{"formula": "Zr4PdZn", "sg": "P4/mmm", "xc": "DFT (r2SCAN)", "shear modulus [GPa]": 48.0, "Young's modulus [GPa]": 126, "Poisson ratio": 0.32, "density [g/cm³]": 7.37, "hydrostatic bulk modulus [GPa]": 114, "universal anisotropy index": 1.3}
{"formula": "RuMgY3", "sg": "Fmmm, orthorhombic", "xc": "DFT (r2SCAN)", "plasma frequency [eV]": 2.68, "rms Fermi velocity [×10⁵ m/s]": 2.74, "resistivity times mean free path [×10⁻¹⁶ Ω m²]": 21.0, "lowest plasma frequency [eV]": 2.06, "highest plasma frequency [eV]": 2.97, "resistivity times mean free path along best axis [×10⁻¹⁶ Ω m²]": 17.7}
{"formula": "Sc3Pt4Al7", "sg": "C2/m", "xc": "DFT (r2SCAN)", "interband ε2 (0.5 eV)": 88, "interband ε2 (0.75 eV)": 53, "interband ε2 (1 eV)": 43, "interband ε2 (1.25 eV)": 34, "interband ε2 (1.5 eV)": 27, "interband ε2 (2 eV)": 18}
{"formula": "InMg2", "sg": "Pnma, orthorhombic", "xc": "DFT (r2SCAN)", "electrons per atom (filled shells, In 5s)": 1.6, "band centre from the Fermi level (filled shells, In 5s) [eV]": -5.59, "electrons per atom (filled shells, In 5p)": 3.3, "band centre from the Fermi level (filled shells, In 5p) [eV]": -2.66}
{"formula": "Ca2CmNbO6", "sg": "Pc, monoclinic", "xc": "DFT (r2SCAN)", "calculated band gap with spin-orbit coupling [eV]": 2.91}
{"formula": "CuPt2Nb", "sg": "Pmmn, orthorhombic", "xc": "DFT (r2SCAN)", "mean Bader basin volume (Nb) [Å³]": 12.0, "mean Bader basin volume (Pt) [Å³]": 18.2, "mean Bader basin volume (Cu) [Å³]": 11.1}
{"formula": "Ni7SbP2", "sg": "I4/mmm, tetragonal", "case": "Mössbauer hyperfine parameters of 121Sb", "xc": "DFT (r2SCAN)", "isomer shift against InSb (Sb) [mm/s]": 3.43, "quadrupole coupling (Sb) [mm/s]": -0.33, "field gradient Vzz (Sb) [×10²¹ V/m²]": 0.74, "field gradient's asymmetry (Sb)": 0.00}
{"formula": "VNbAg2S4", "sg": "P-6m2, hexagonal", "xc": "DFT (r2SCAN)", "electrons per atom (filled shells, Ag 4d)": 9.8, "band centre from the Fermi level (filled shells, Ag 4d) [eV]": -4.87, "electrons per atom (filled shells, Nb 4d)": 4.2, "band centre from the Fermi level (filled shells, Nb 4d) [eV]": -3.25, "electrons per atom (filled shells, V 3d)": 3.8, "band centre from the Fermi level (filled shells, V 3d) [eV]": -2.53}
{"formula": "ZnNi8Sc3", "sg": "R3m, rhombohedral", "xc": "DFT (r2SCAN)", "plasma frequency [eV]": 3.16, "rms Fermi velocity [×10⁵ m/s]": 2.83, "resistivity times mean free path [×10⁻¹⁶ Ω m²]": 14.4, "lowest plasma frequency [eV]": 3.16, "highest plasma frequency [eV]": 3.17, "resistivity times mean free path along best axis [×10⁻¹⁶ Ω m²]": 14.2}
{"formula": "Zn4AuAg3La2", "sg": "P-4m2, tetragonal", "xc": "DFT (r2SCAN)", "colour CIELAB (L*)": 86, "colour CIELAB (a*)": -3, "colour CIELAB (b*)": 5, "colour CIELAB (C*)": 6}
{"formula": "NaHSO4·H2O", "sg": "Cc", "xc": "hybrid DFT (HSE06)", "calculated band gap [eV]": 7.46}
{"formula": "CoPuSb", "sg": "F-43m, cubic", "xc": "DFT (r2SCAN)", "site moments (Pu) [μB]": 4.67, "site moments (Co) [μB]": -1.30, "site moments (Sb) [μB]": -0.10}
{"formula": "Sc8CTe4S3", "sg": "R-3m, rhombohedral", "xc": "DFT (r2SCAN)", "field gradient Vzz (C) [×10²¹ V/m²]": -0.01, "field gradient Vzz (S) [×10²¹ V/m²]": -1.61, "field gradient's asymmetry (S)": 0.88, "quadrupole coupling size (S) [MHz]": 2.70, "highest NQR line (S) [MHz]": 1.51}
{"formula": "GdRh3B2", "sg": "P6/mmm", "xc": "DFT (r2SCAN)", "permittivity at 633 nm (ε1)": -2.5, "permittivity at 633 nm (ε2)": 16}
{"formula": "Bi3AgCa3", "sg": "C2/m, monoclinic", "xc": "r²SCAN+rVV10", "states at the Fermi level per eV per atom of its element (Ca 3d)": 0.060, "states at the Fermi level per eV per atom of its element (Ag 4d)": 0.015, "states at the Fermi level per eV per atom of its element (Bi 6s)": 0.006, "states at the Fermi level per eV per atom of its element (Bi 6p)": 0.13}
{"formula": "C10H18O6", "sg": "P21/c", "xc": "r²SCAN+rVV10", "electron mass (at 9° from c) [m_e]": 0.82, "electron mass (along b) [m_e]": 0.96, "electron mass (at 9° from the normal to the bc plane) [m_e]": 1.6}